Calculations on an α-In₂Se₃-type single layer of AlGaS₂Se whose five atomic planes run S, Al, Se, Ga, S from the bottom up (reversed polarity (4-fold metal at top), cell clamped to the polar one (4-fold metal at bottom)) with DFT-PBEsol (remark: not checked against measurements) yield a valence band maximum relative to the vacuum above of -4.959 eV and a conduction band minimum relative to the vacuum above of -3.728 eV.

With HISS, we obtain for V_Ga near the interface of SiO₂ on the polar faces of Al₀.₂₅Ga₀.₇₅N (depth 5.8 Å into Al₀.₂₅Ga₀.₇₅N from interface 1 (metal-face Al₀.₂₅Ga₀.₇₅N(0001)/SiO₂ interface), bonded to 4 N) (remark: one site in one model; the defect moves or rebonds away from this site; includes a wider rearrangement of the stack; not converged with the cell's size; an unsure charge correction; the same calculation in HSE06 missed its lab check) an effective correlation energy U (charge +3) of 0.97 eV.

With DFT (r2SCAN), we obtain for an N vacancy with added S near the interface of Al2O3 on GaN(0001) (1.5 Å into the GaN from interface 1, the Ga face, (0001), of GaN against Al2O3) (remark: one site in one model; the defect moves or rebonds away from this site; includes a wider rearrangement of the stack; not checked against measurements) a passivation reaction energy (negative if exothermic) exchanging atoms with orthorhombic S8 (Fermi level at mid-gap of GaN) of -1.42 eV and a passivation reaction energy (negative if exothermic) from H2S, releasing H2 (Fermi level at mid-gap of GaN) of -1.13 eV.

With B3LYP-D4/C-PCM, we obtain for the second transition state in the aqueous cleavage of the Ti-O bond of Ti(OH)3-OTi(OH)3 (a cluster model of TiO2) by HF (2 further explicit waters, etchant at 1 mol/L, a path on which the metal first binds the new group; at this point: Ti-O breaks) a Ti-O distance (bond to the leaving group) of 2.847 Å and a magnitude of the imaginary frequency of 65 cm-1.

Calculations on an O atom (bonded to 2 Ga and 2 Zn at 1.83 to 2.14 Å) in amorphous GaZnO_x (Ga/Zn = 1/2) (defect-free, melt-quenched sample 5) with DFT (r2SCAN) (remark: such values missed their lab check; a learned potential made the glass; the sign means little, as η is near 1) yield a quadrupole coupling C_Q of ¹⁷O of 1.80 MHz and a field-gradient asymmetry η of 0.91.

Calculations on H_As in luzonite Ga₀.₇₅Al₀.₂₅As (alloy with an ordered atomic arrangement) with DFT (r2SCAN) yield a distance from the H atom to its nearest neighbour, Al (charge +2) of 1.62 Å, a displacement of the H atom from the lattice site (charge +2) of 0.69 Å, a distance from the H atom to its nearest neighbour, Ga (charge 0) of 1.84 Å, a displacement of the H atom from the lattice site (charge 0) of 1.27 Å, a distance from the H atom to its nearest neighbour, Ga (charge -2) of 1.58 Å and a displacement of the H atom from the lattice site (charge -2) of 1.16 Å.

With PBEsol on HSE06 geometries, we obtain for Al on Sn's site next to Ga on Sn's site in rutile SnO2 (P42/mnm) (charge -1, spin 1/2, about Cs symmetry, nucleus: Sn with 6 O at 2.06 to 2.10 Å, 3.69 Å from the atom with the most spin) a net spin on the atom (in its Voronoi cell) of -0.001 electrons.

With ωB97M-V/SMD//B3LYP-D4 with no outer waters, we obtain for the aqueous [MoO₂(C₆H₄O₂)(C₆H₅O₂)(H₂O)]⁻ ion (distorted octahedral, singlet, ligand bound by 3 phenolic O, protonated at phenolic O; ligand, in any protonation state: catecholate) an intrinsic atomic orbital charge on Mo of 1.85 e, an intrinsic atomic orbital charge on the C6H5O2 ligand of -0.54 e, an intrinsic atomic orbital charge on the C6H4O2 ligand of -1.08 e, a mean intrinsic atomic orbital charge per oxo ligand of -0.66 e, an intrinsic atomic orbital charge on the water ligand of 0.09 e and an intrinsic atomic orbital charge on the most positive H of 0.423 e.

With harmonic transition-state theory on r²SCAN+rVV10//rev-vdW-DF2, we obtain for the reaction Al(N(CH3)2)(EtCp)* → Al(EtCp)* + N(CH3)2* on Al-terminated NiAl(100) (remark: the same calculation in rev-vdW-DF2 missed its lab check on barriers; an adsorbate's ring lies on the surface, and has nearly left its metal) a log10 of the forward rate constant in s⁻¹ (200 °C) of 2.0, a log10 of the forward rate constant in s⁻¹ (300 °C) of 4.0, a log10 of the forward rate constant in s⁻¹ (400 °C) of 5.4 and a log10 of the backward rate constant in s⁻¹ (300 °C, per site at unit coverages) of 5.7.

Calculations on the reaction GeH2(g) → GeH2* (addition to dangling bonds; the Ge atom bridges the two sites) at the two atoms of one dimer (bare Ge and bare Ge) on otherwise Cl-terminated Ge(001)-(2×1) (A = 2.56 nm² per surface cell) with r²SCAN+rVV10 yield a zero-point correction to the reaction energy (from the separated reactants to the product) of 0.14 eV.

Calculations on the reaction of H₃PO₄ with WO₂(OH)–OWO₂OH (model compound for WO₃) that cleaves the W–O linkage in aqueous solution (plus 3 explicit H2O, etchant conc. 1 M, route beginning with attachment of the incoming group to the metal) with LC-ωPBE-D3(BJ)/SMD//B3LYP-D4 (remark: this method missed its lab check; the metal has fewer neighbors than in many solids, so may react far more easily than its film; the metal may hold too few waters; ωB97M-V's barriers on metals are below measured ones; forms with a further bridge, which can be much lower, were left out) yield a Gibbs energy barrier at 25 °C (largest rise from the reactants or any minimum reached first) of 50.9 kJ/mol and a log10 of the Eyring rate per bond in s⁻¹ (25 °C, 1 mol/L of etchant) of 3.9.

Calculations on I adsorbed on free-standing single-layer 2H-MoSe₂ with hybrid DFT (HSE06) (remark: such sites, shapes and spins missed their lab check) yield a height of the I atom above the sheet's outer atomic plane (charge 0) of 2.93 Å, a Bader charge of the I atom (charge 0) of -0.20 e, a net spin moment (charge -1) of 0.0 μB, a distance from the I atom to its nearest neighbour, Se (charge -1) of 3.49 Å, a height of the I atom above the sheet's outer atomic plane (charge -1) of 2.95 Å and a Bader charge of the I atom (charge -1) of -0.65 e.

With DFT (r2SCAN), we obtain for Si-site Cr at a perfect (undissociated) screw dislocation in Si (Fd-3m) (Burgers vector 1/2⟨110⟩, line along ⟨110⟩, core structure: glide set, reconstructed with a double period, one defect per 15.4 Å of line) (remark: not checked against measurements) a transition level above the bulk valence band (0/-1, in the bulk) of 0.77 eV.

With hybrid DFT (HSE06), we obtain for Fe interstitial close to the Si(001)/Si₄O₅N₂ interface (0.2 Å into the Si from interface 2, bonded to 1 N + 4 Si at charge +2, bonded to 1 N + 5 Si at charge -1) (remark: one site in one model; one charge is only metastable; includes a wider rearrangement of the stack; not converged with the cell's size) a transition level above valence band of Si (+2/+1) of -1.04 eV, a transition level below conduction band of Si (+2/+1) of 2.16 eV, a transition level above valence band of amorphous Si4O5N2 (+2/+1) of 1.18 eV, a transition level below conduction band of amorphous Si4O5N2 (+2/+1) of 4.83 eV, a transition level above valence band of Si (0/-1) of 1.98 eV and a transition level below conduction band of Si (0/-1) of -0.85 eV.

With r²SCAN with HSE06 band edges, we obtain for Si_S in zinc blende ZnS (F-43m) (remark: may be too deep) a zero phonon line (electron capture at charge +1) of 2.34 eV, a relaxation energy (electron capture at charge +1) of 0.47 eV, a mean phonon energy (electron capture at charge +1) of 28 meV, a lower bound on the Huang Rhys factor (electron capture at charge +1) of 17.1, a classical barrier to nonradiative capture (electron capture at charge +1) of 1.84 eV and an emission width at 300 K (electron capture at charge +1) of 0.39 eV.

With DD-PBE0 on HSE06 geometries, we obtain for Be on Al's site next to interstitial H in wurtzite AlN (P63mc) (charge -1, spin 1/2, about Cs symmetry, nucleus: Al with 4 N at 1.90 to 1.92 Å and 1 H at 2.05 Å, 2.05 Å from the atom with the most spin) (remark: this charge is never the stable one) a net spin on the atom (in its Voronoi cell) of 0.006 electrons.

Calculations on an isolated slab with 12 metal-atom layers built from bulk P42/nmc ZrO₂ in the (112) orientation (indexed with a = 3.6 Å, b = 3.6 Å, c = 5.2 Å, no adsorbates) with PBEsol on r²SCAN+rVV10 geometries (remark: not checked against measurements; it may have no barrier to the lower form; only metastable) yield a surface energy (mean of both faces) of 1.56 J/m², an energy relative to the bulk monoclinic (P21/c) phase of 379.3 meV per cation and a magnitude of the difference between its faces' vacuum levels of 0.00 eV.

Calculations on an O atom (bonded to 2 In and 2 Zn; 3.57 Å from the defect) at interstitial H (charge -1; as a hydroxyl; nearest metals In at 2.6 Å, In at 2.8 Å, In at 2.8 Å, In at 2.8 Å and In at 3.2 Å) in amorphous InZnO_x (In/Zn = 2/1) with DFT (r2SCAN) (remark: not checked against measurements; a learned potential made the glass; it may ionize in a larger cell; metals trap two of the electrons, and in HSE06 such forms are almost never as stable as charge +1; includes a lasting rearrangement of the glass; without the cell's charged background, about 0.2 eV higher per unit of positive charge; with the core hole its sign may differ) yield an initial-state O 1s binding-energy shift (relative to its element's mean in the defect-free film) of -0.32 eV and an initial-state O 1s binding-energy shift (relative to the same atom without the defect) of -0.18 eV.

Calculations on the reaction Si-N + HCl → Si-Cl + H-N of one molecule with one Si-N bond in amorphous Si₄O₅N₂ network (attack on the Si of an SiN4 unit at one 1.62 Å bond chosen for a low saddle point, leaving N shared by 2 Si with a bridging angle of 142°) with PBE0-D3(BJ) on r²SCAN+rVV10 geometries (remark: the same calculation in r2SCAN+rVV10 missed its lab check on reaction energies; a learned potential made the glass; the attacked bond doesn't fully break) yield a reaction energy (from the free gas and the empty glass, negative if favourable) of -1.00 eV.

With LAK ΔSCF on r²SCAN geometries, we obtain for an In atom (with a share of the trapped electrons; neighbours O at 2.12, 2.19, 2.26, 2.36 and 2.52 Å; nearest metal In at 3.26 Å; 2.86 Å from the defect) at interstitial H (charge -1; as a hydroxyl; nearest metals In at 2.5 Å, In at 2.7 Å, In at 2.9 Å, In at 2.9 Å and In at 3.1 Å) in amorphous form of In₂O₃ (remark: not checked against measurements; a learned potential made the glass; the structure isn't a minimum in HSE06; it may ionize in a larger cell; metals trap two of the electrons, and in HSE06 such forms are almost never as stable as charge +1; without the cell's charged background, about 0.2 eV higher per unit of positive charge) a core-level In 3d binding-energy shift (relative to its element's mean in the defect-free film) of -0.84 eV.

With LAK on r²SCAN geometries, we obtain for antimony-doped diamond (Fd-3m, 1.56% of C sites substituted, 2.8×10²¹ cm⁻³) (periodically doped with neutral impurities, r2SCAN cell parameters from before doping, excluding SOC) (remark: not checked against measurements) a Fermi level above the conduction band edge (undoped host with as many electrons in jellium) of 0.411 eV.

Calculations on the Ge_Y-Ge_Y associate in cubic Y₂O₃ (Ia-3) (charge +1, spin 1/2, on the Y site with 6 O at a mean 2.28 Å and the Y site with 6 O at a mean 2.28 Å, about C1 symmetry, nucleus: Ge with 3 O at 1.82 to 1.89 Å, part of the defect and with the most spin) with r²SCAN on HSE06 geometries (remark: this charge is never the stable one; the sign means little, as η is near 1) yield a quadrupole coupling eQVzz/h of ⁷³Ge of 18.3 MHz.

Calculations on GdScO₃ (perovskite) ((110) film, +2% biaxial epitaxial strain, Pnma, apc ≤ bpc) with PBEsol on r²SCAN+rVV10 geometries (remark: not checked against measurements) yield a mean Born effective charge of O along a of -2.71 e, a mean Born effective charge of O along b of -2.71 e and a mean Born effective charge of O along c of -2.47 e.

With r²SCAN+rVV10, we obtain for a surface O atom (bonded to 3 Zn, and to Al of the adsorbate; 1.5 Å below the adsorbate-free surface's top heavy atom) beside the adsorbed product of the step O-H* + AlCl3 → O-AlCl2* + HCl on hydroxylated wurtzite ZnO(10-10), with 3.0 terminal OH, 3.0 bridging OH and 3.0 H₂O per nm² of surface (surface concentration Γ = 0.75 nm⁻²) (remark: the product may have lower forms) a shortest bond length O-Zn of 1.99 Å, a longest bond length O-Zn of 2.03 Å and a bond length O-Al (to the adsorbate) of 1.79 Å.

With ωB97M-V//r²SCAN+rVV10 with a CCSD(T) cluster correction, we obtain for the reaction O-SiH2(NHtBu)* + OH → O-SiH(NHtBu)(OH)* + H (ligand's substitution by a radical; following O-H* + SiH2(NHtBu)2 → O-SiH2(NHtBu)* + tBuNH2; the grafted Si is bonded to one O of the surface) on OH-terminated α-cristobalite SiO₂(101), 4.9 single SiOH/nm² (A = 1.63 nm² per surface cell) (remark: not checked against measurements; other bonds change too) a reaction energy (from the separated reactants to the separated products) of -0.06 eV.

With RPBE on rescaled r²SCAN geometries, we obtain for cleavage through a sheet of Mo on Ta sites in the (10-10) plane of TaN (P-6m2) (WC-type structure, 2.95 Mo per nm² or 1 per 4 primitive cells of the plane, neutral cell, cut between atomic planes 1.70 Å apart, with N outermost on one side and Ta on the other) (remark: not checked against measurements; may be of another magnetic state; the clean faces are a reconstruction, which may need heat to form) a change in the relaxed work of separation per Mo atom (its segregation energy from the crystal to the new surface, negative if it embrittles) of 0.00 eV, a relative change in the relaxed work of separation (from the pure crystal's) of 0.0 % and a relaxed work of separation (both faces together) of 2.91 J/m².

Calculations on SiH₃N(CH₃)₂* → N(CH₃)₂* + SiH₃* on Br-precovered, Si-terminated NbSi₂(10-12) (6.5 Br/nm²) (in-plane cell area 1.53 nm²) with optB88-vdW//rev-vdW-DF2 (remark: the same calculation in rev-vdW-DF2 missed its lab check on clean surfaces' barriers; the surface itself rearranges; it binds differently on the clean surface) yield an energy of the transition state less that on the clean surface, both relative to the gas of 2.69 eV.

Calculations on the Ti_Hf-Si_Hf associate in HfSiO₄ (I4₁/amd) (charge-state-specific ground-state geometry) with hybrid DFT (HSE06) (remark: the supercell may bias an open shell's anisotropy; not checked against measurements) yield a transition level above the valence band top at a hydrostatic volume change of +1.5% (+1/0) of 0.788 eV, a transition level above the valence band top at +2% biaxial strain in the (001) plane (+1/0) of 0.807 eV, a transition level above the valence band top at -1% strain under uniaxial stress along [100] in the most favourable orientation (+1/0) of 0.812 eV and a transition level above the valence band top at +1% strain under uniaxial stress along [100] in the most favourable orientation (+1/0) of 0.774 eV.

Calculations on the vapor-phase oxidative addition (OA) step RhCl₃ + PH₃ → RhH(PH₂)Cl₃ with ωB97X-D3(BJ) (remark: a ground state's spin is unsure; a species has a lower, rearranged form; the bond is only partly broken in the product) yield a Hirshfeld charge on the Rh in the product of 0.44 e.

Calculations on Au_Ga in ordered Ga₀.₈₇₅Al₀.₁₂₅As (F-43m) (chemically ordered alloy, 4a site, 4 As neighbors, mean bond length 2.46 Å) with r²SCAN with HSE06 band edges (remark: spin-orbit coupling matters here, and is left out; less sure for a partly filled d or f shell) yield a transition level above valence band (-1/-2) of 0.95 eV and a transition level below conduction band (-1/-2) of 0.54 eV.

With hybrid DFT (HSE06), we obtain for an O vacancy with added H near the interface of orthorhombic Hf0.5Zr0.5O2(100) on amorphous SiO2 (1.8 Å into the orthorhombic Hf0.5Zr0.5O2 from interface 1) (remark: one site in one model) a net spin moment (charge state -1) of 0.00 μB, a length of the H atom's shortest bond, to Hf (charge state -1) of 2.074 Å and an intrinsic atomic orbital (IAO) charge of the H atom (charge state -1) of -0.32 e.

With hybrid DFT (HSE06), we obtain for Hᵢ in cuprite (Cu₂O) (μ_tot(q = 0) = 1 μB, μ_tot(q = -1) = 0 μB, q = 0 in a metastable atomic configuration) (remark: one vibration describes it poorly; such values missed their lab check) a Huang Rhys factor (charge 0, from the geometry of charge -1) of 23, an effective phonon energy (charge 0, along the 0/-1 configuration coordinate) of 15 meV, a Huang Rhys factor (charge -1, from the geometry of charge 0) of 17, an effective phonon energy (charge -1, along the 0/-1 configuration coordinate) of 15 meV, an emission width at 0 K (electron capture at charge 0) of 0.13 eV and an emission width at 0 K (hole capture at charge -1) of 0.14 eV.